Computed values

compound & space group & case & functional & remark & base-10 logarithm of the mass-action constant for pair formation at 100 °C (dilute solution, concentrations per host atom) & base-10 logarithm of the mass-action constant for pair formation at 400 °C (dilute solution, concentrations per host atom) \\
\hline
copper & Fm-3m & pair of substitutional tantalum (replacing copper) and interstitial boron atoms, 108 atoms in the defect-free supercell & r2SCAN & not checked against measurements; the lone B has another site of nearly the same energy; only an order of magnitude, with no vibrational entropy & 6.9 & 4.2 \\